Computed values

With HSE06-D3(BJ)//r2SCAN+rVV10 with a CCSD(T) cluster correction, we obtain for the reaction O-SiHMe2* + H → O-SiHMe(CH2)* + H2 (hydrogen abstraction by a radical; following O-H* + SiH2Me2 → O-SiHMe2* + H2; the grafted Si is bonded to one O of the surface) on (101) face of α-cristobalite (SiO2) bearing 4.9 single silanols (≡Si–OH) per square nanometre (slab area 1.63 nm² per cell) (remark: not checked against measurements; no other adsorption site was searched) an adsorption energy before reaction (negative if bound) of -0.04 eV.